{"formula": "gaseous RuO2Cl2", "case": "name: dichlorodioxoruthenium", "xc": "G0W0@ωB97X-D3(BJ)//ωB97X-D3(BJ)", "remark": "not checked against measurements", "binding energy of occupied level 13 (counted from the highest, with levels of like energy grouped) [eV]": 25.4, "binding energy of occupied level 14 (counted from the highest, with levels of like energy grouped) [eV]": 29.9, "binding energy of occupied level 15 (counted from the highest, with levels of like energy grouped) [eV]": 30.7}
{"formula": "gaseous GeMe(OMe)3", "case": "name: trimethoxy(methyl)germane", "xc": "G0W0@ωB97X-D3(BJ)//ωB97X-D3(BJ)", "binding energy of occupied level 13 (counted from the highest, with levels of like energy grouped) [eV]": 18.0}
{"formula": "gaseous Co(C2Me2)(CO)2(NO)", "case": "name: (2-butyne)dicarbonyl(nitrosyl)cobalt", "xc": "G0W0@ωB97X-D3(BJ)//ωB97X-D3(BJ)", "remark": "not checked against measurements; spin-contaminated", "binding energy of occupied level 13 (counted from the highest, with levels of like energy grouped) [eV]": 14.6, "binding energy of occupied level 14 (counted from the highest, with levels of like energy grouped) [eV]": 14.6, "binding energy of occupied level 15 (counted from the highest, with levels of like energy grouped) [eV]": 14.8, "binding energy of occupied level 16 (counted from the highest, with levels of like energy grouped) [eV]": 14.9, "binding energy of occupied level 17 (counted from the highest, with levels of like energy grouped) [eV]": 15.0, "binding energy of occupied level 18 (counted from the highest, with levels of like energy grouped) [eV]": 15.1}
{"formula": "gaseous WHF4", "case": "name: tetrafluorohydridotungsten", "xc": "G0W0@ωB97X-D3(BJ)//ωB97X-D3(BJ)", "remark": "not checked against measurements", "binding energy of occupied level 13 (counted from the highest, with levels of like energy grouped) [eV]": 18.8, "binding energy of occupied level 14 (counted from the highest, with levels of like energy grouped) [eV]": 36.1, "binding energy of occupied level 15 (counted from the highest, with levels of like energy grouped) [eV]": 37.1, "binding energy of occupied level 16 (counted from the highest, with levels of like energy grouped) [eV]": 38.2}
{"formula": "gaseous SiMe2(SMe)", "case": "name: (methanethiolato)dimethylsilicon", "xc": "G0W0@ωB97X-D3(BJ)//ωB97X-D3(BJ)", "remark": "not checked against measurements", "binding energy of occupied level 13 (counted from the highest, with levels of like energy grouped) [eV]": 20.4, "binding energy of occupied level 14 (counted from the highest, with levels of like energy grouped) [eV]": 22.3, "binding energy of occupied level 15 (counted from the highest, with levels of like energy grouped) [eV]": 22.8, "binding energy of occupied level 16 (counted from the highest, with levels of like energy grouped) [eV]": 24.1}
{"formula": "gaseous Si(OtBu)", "case": "name: (tert-butoxo)silicon", "xc": "G0W0@ωB97X-D3(BJ)//ωB97X-D3(BJ)", "remark": "not checked against measurements", "binding energy of occupied level 13 (counted from the highest, with levels of like energy grouped) [eV]": 16.8, "binding energy of occupied level 14 (counted from the highest, with levels of like energy grouped) [eV]": 19.4, "binding energy of occupied level 15 (counted from the highest, with levels of like energy grouped) [eV]": 22.8, "binding energy of occupied level 16 (counted from the highest, with levels of like energy grouped) [eV]": 25.4, "binding energy of occupied level 17 (counted from the highest, with levels of like energy grouped) [eV]": 30.9}
{"formula": "gaseous ZrCl3(NEt2)", "case": "name: trichloro(diethylamido)zirconium", "xc": "G0W0@ωB97X-D3(BJ)//ωB97X-D3(BJ)", "remark": "not checked against measurements", "binding energy of occupied level 13 (counted from the highest, with levels of like energy grouped) [eV]": 19.4, "binding energy of occupied level 14 (counted from the highest, with levels of like energy grouped) [eV]": 21.6, "binding energy of occupied level 15 (counted from the highest, with levels of like energy grouped) [eV]": 23.4, "binding energy of occupied level 16 (counted from the highest, with levels of like energy grouped) [eV]": 24.2, "binding energy of occupied level 17 (counted from the highest, with levels of like energy grouped) [eV]": 24.9, "binding energy of occupied level 18 (counted from the highest, with levels of like energy grouped) [eV]": 28.0}
{"formula": "gaseous PCl2(NiPr2)", "case": "name: dichloro(diisopropylamino)phosphine", "xc": "G0W0@ωB97X-D3(BJ)//ωB97X-D3(BJ)", "binding energy of occupied level 13 (counted from the highest, with levels of like energy grouped) [eV]": 14.5, "binding energy of occupied level 14 (counted from the highest, with levels of like energy grouped) [eV]": 15.2, "binding energy of occupied level 15 (counted from the highest, with levels of like energy grouped) [eV]": 15.4, "binding energy of occupied level 16 (counted from the highest, with levels of like energy grouped) [eV]": 16.1, "binding energy of occupied level 17 (counted from the highest, with levels of like energy grouped) [eV]": 16.9, "binding energy of occupied level 18 (counted from the highest, with levels of like energy grouped) [eV]": 17.8}
{"formula": "gaseous RhCl4", "case": "name: rhodium tetrachloride", "xc": "G0W0@ωB97X-D3(BJ)//ωB97X-D3(BJ)", "remark": "not checked against measurements", "binding energy of occupied level 13 (counted from the highest, with levels of like energy grouped) [eV]": 14.9, "binding energy of occupied level 14 (counted from the highest, with levels of like energy grouped) [eV]": 14.9, "binding energy of occupied level 15 (counted from the highest, with levels of like energy grouped) [eV]": 15.2, "binding energy of occupied level 16 (counted from the highest, with levels of like energy grouped) [eV]": 15.2, "binding energy of occupied level 17 (counted from the highest, with levels of like energy grouped) [eV]": 25.1, "binding energy of occupied level 18 (counted from the highest, with levels of like energy grouped) [eV]": 25.5}
{"formula": "gaseous HfCl4(py)", "case": "name: tetrachloro(pyridine)hafnium", "xc": "G0W0@ωB97X-D3(BJ)//ωB97X-D3(BJ)", "remark": "not checked against measurements", "binding energy of occupied level 13 (counted from the highest, with levels of like energy grouped) [eV]": 14.1, "binding energy of occupied level 14 (counted from the highest, with levels of like energy grouped) [eV]": 15.0, "binding energy of occupied level 15 (counted from the highest, with levels of like energy grouped) [eV]": 15.6, "binding energy of occupied level 16 (counted from the highest, with levels of like energy grouped) [eV]": 16.0, "binding energy of occupied level 17 (counted from the highest, with levels of like energy grouped) [eV]": 17.2, "binding energy of occupied level 18 (counted from the highest, with levels of like energy grouped) [eV]": 17.3}
{"formula": "gaseous PtMe3", "case": "name: trimethylplatinum", "xc": "G0W0@ωB97X-D3(BJ)//ωB97X-D3(BJ)", "remark": "not checked against measurements", "binding energy of occupied level 13 (counted from the highest, with levels of like energy grouped) [eV]": 13.8, "binding energy of occupied level 14 (counted from the highest, with levels of like energy grouped) [eV]": 14.0, "binding energy of occupied level 15 (counted from the highest, with levels of like energy grouped) [eV]": 14.6, "binding energy of occupied level 16 (counted from the highest, with levels of like energy grouped) [eV]": 14.9, "binding energy of occupied level 17 (counted from the highest, with levels of like energy grouped) [eV]": 21.7, "binding energy of occupied level 18 (counted from the highest, with levels of like energy grouped) [eV]": 22.4}
{"formula": "gaseous WF6(PMe3)", "case": "name: hexafluoro(trimethylphosphine)tungsten", "xc": "G0W0@ωB97X-D3(BJ)//ωB97X-D3(BJ)", "remark": "not checked against measurements", "binding energy of occupied level 13 (counted from the highest, with levels of like energy grouped) [eV]": 15.5, "binding energy of occupied level 14 (counted from the highest, with levels of like energy grouped) [eV]": 16.0, "binding energy of occupied level 15 (counted from the highest, with levels of like energy grouped) [eV]": 16.2, "binding energy of occupied level 16 (counted from the highest, with levels of like energy grouped) [eV]": 16.9, "binding energy of occupied level 17 (counted from the highest, with levels of like energy grouped) [eV]": 17.0, "binding energy of occupied level 18 (counted from the highest, with levels of like energy grouped) [eV]": 17.2}
{"formula": "gaseous ReO(NMe2)", "case": "name: (dimethylamido)oxorhenium", "xc": "G0W0@ωB97X-D3(BJ)//ωB97X-D3(BJ)", "remark": "not checked against measurements", "binding energy of occupied level 13 (counted from the highest, with levels of like energy grouped) [eV]": 14.3, "binding energy of occupied level 14 (counted from the highest, with levels of like energy grouped) [eV]": 14.9, "binding energy of occupied level 15 (counted from the highest, with levels of like energy grouped) [eV]": 16.3, "binding energy of occupied level 16 (counted from the highest, with levels of like energy grouped) [eV]": 16.6, "binding energy of occupied level 17 (counted from the highest, with levels of like energy grouped) [eV]": 17.1, "binding energy of occupied level 18 (counted from the highest, with levels of like energy grouped) [eV]": 21.1}
{"formula": "gaseous GaMe(NHtBu)", "case": "name: (tert-butylamido)(methyl)gallium", "xc": "G0W0@ωB97X-D3(BJ)//ωB97X-D3(BJ)", "remark": "not checked against measurements", "binding energy of occupied level 13 (counted from the highest, with levels of like energy grouped) [eV]": 15.4, "binding energy of occupied level 14 (counted from the highest, with levels of like energy grouped) [eV]": 15.9, "binding energy of occupied level 15 (counted from the highest, with levels of like energy grouped) [eV]": 18.2, "binding energy of occupied level 16 (counted from the highest, with levels of like energy grouped) [eV]": 21.8, "binding energy of occupied level 17 (counted from the highest, with levels of like energy grouped) [eV]": 22.3, "binding energy of occupied level 18 (counted from the highest, with levels of like energy grouped) [eV]": 23.7}
{"formula": "gaseous Sc(NH2)(OEt)2", "case": "name: amidodiethoxoscandium", "xc": "G0W0@ωB97X-D3(BJ)//ωB97X-D3(BJ)", "remark": "not checked against measurements", "binding energy of occupied level 13 (counted from the highest, with levels of like energy grouped) [eV]": 23.6, "binding energy of occupied level 14 (counted from the highest, with levels of like energy grouped) [eV]": 24.9, "binding energy of occupied level 15 (counted from the highest, with levels of like energy grouped) [eV]": 29.6, "binding energy of occupied level 16 (counted from the highest, with levels of like energy grouped) [eV]": 38.3}
{"formula": "gaseous Si(CH2Ph)(OMe)3", "case": "name: (benzyl)trimethoxysilane", "xc": "G0W0@ωB97X-D3(BJ)//ωB97X-D3(BJ)", "binding energy of occupied level 13 (counted from the highest, with levels of like energy grouped) [eV]": 15.4, "binding energy of occupied level 14 (counted from the highest, with levels of like energy grouped) [eV]": 15.5, "binding energy of occupied level 15 (counted from the highest, with levels of like energy grouped) [eV]": 15.9, "binding energy of occupied level 16 (counted from the highest, with levels of like energy grouped) [eV]": 16.5, "binding energy of occupied level 17 (counted from the highest, with levels of like energy grouped) [eV]": 17.0, "binding energy of occupied level 18 (counted from the highest, with levels of like energy grouped) [eV]": 17.8}
{"formula": "gaseous WCp2H", "case": "name: bis(cyclopentadienyl)hydridotungsten", "xc": "G0W0@ωB97X-D3(BJ)//ωB97X-D3(BJ)", "remark": "not checked against measurements", "binding energy of occupied level 13 (counted from the highest, with levels of like energy grouped) [eV]": 17.5, "binding energy of occupied level 14 (counted from the highest, with levels of like energy grouped) [eV]": 18.0, "binding energy of occupied level 15 (counted from the highest, with levels of like energy grouped) [eV]": 22.5, "binding energy of occupied level 16 (counted from the highest, with levels of like energy grouped) [eV]": 26.8, "binding energy of occupied level 17 (counted from the highest, with levels of like energy grouped) [eV]": 27.2}
{"formula": "gaseous GeHFCl", "case": "name: chlorofluorogermyl radical", "xc": "G0W0@ωB97X-D3(BJ)//ωB97X-D3(BJ)", "remark": "not checked against measurements", "binding energy of occupied level 13 (counted from the highest, with levels of like energy grouped) [eV]": 36.2}
{"formula": "gaseous BCl(OtBu)", "case": "name: (tert-butoxo)chloroboron", "xc": "G0W0@ωB97X-D3(BJ)//ωB97X-D3(BJ)", "remark": "not checked against measurements", "binding energy of occupied level 13 (counted from the highest, with levels of like energy grouped) [eV]": 15.5, "binding energy of occupied level 14 (counted from the highest, with levels of like energy grouped) [eV]": 16.2, "binding energy of occupied level 15 (counted from the highest, with levels of like energy grouped) [eV]": 17.2, "binding energy of occupied level 16 (counted from the highest, with levels of like energy grouped) [eV]": 20.0, "binding energy of occupied level 17 (counted from the highest, with levels of like energy grouped) [eV]": 23.0, "binding energy of occupied level 18 (counted from the highest, with levels of like energy grouped) [eV]": 25.5}
{"formula": "gaseous WO2(OtBu)2", "case": "name: bis(tert-butoxo)dioxotungsten", "xc": "G0W0@ωB97X-D3(BJ)//ωB97X-D3(BJ)", "remark": "not checked against measurements", "binding energy of occupied level 13 (counted from the highest, with levels of like energy grouped) [eV]": 13.8, "binding energy of occupied level 14 (counted from the highest, with levels of like energy grouped) [eV]": 13.9, "binding energy of occupied level 15 (counted from the highest, with levels of like energy grouped) [eV]": 13.9, "binding energy of occupied level 16 (counted from the highest, with levels of like energy grouped) [eV]": 14.4, "binding energy of occupied level 17 (counted from the highest, with levels of like energy grouped) [eV]": 14.6, "binding energy of occupied level 18 (counted from the highest, with levels of like energy grouped) [eV]": 15.9}
{"formula": "gaseous HMe-amd", "case": "name: N,N'-dimethylacetamidine", "xc": "G0W0@ωB97X-D3(BJ)//ωB97X-D3(BJ)", "binding energy of occupied level 13 (counted from the highest, with levels of like energy grouped) [eV]": 18.4}
{"formula": "gaseous BMe2(NC4H8)", "case": "name: dimethyl(pyrrolidino)borane", "xc": "G0W0@ωB97X-D3(BJ)//ωB97X-D3(BJ)", "binding energy of occupied level 13 (counted from the highest, with levels of like energy grouped) [eV]": 17.3, "binding energy of occupied level 14 (counted from the highest, with levels of like energy grouped) [eV]": 19.5, "binding energy of occupied level 15 (counted from the highest, with levels of like energy grouped) [eV]": 19.6}
{"formula": "gaseous Se(tBu)2", "case": "name: bis(tert-butyl)selenium", "xc": "G0W0@ωB97X-D3(BJ)//ωB97X-D3(BJ)", "binding energy of occupied level 13 (counted from the highest, with levels of like energy grouped) [eV]": 18.3}
{"formula": "gaseous Si(NsBu2)", "case": "name: (di-sec-butylamido)silicon", "xc": "G0W0@ωB97X-D3(BJ)//ωB97X-D3(BJ)", "remark": "not checked against measurements", "binding energy of occupied level 13 (counted from the highest, with levels of like energy grouped) [eV]": 14.6, "binding energy of occupied level 14 (counted from the highest, with levels of like energy grouped) [eV]": 15.1, "binding energy of occupied level 15 (counted from the highest, with levels of like energy grouped) [eV]": 15.7, "binding energy of occupied level 16 (counted from the highest, with levels of like energy grouped) [eV]": 16.0, "binding energy of occupied level 17 (counted from the highest, with levels of like energy grouped) [eV]": 16.5, "binding energy of occupied level 18 (counted from the highest, with levels of like energy grouped) [eV]": 19.0}